Simulation summary

We ran GGA-PBEsol on In6As5Sb in Cm (remark: without LO-TO splitting) and found that its top optical phonon is 223 cm-1.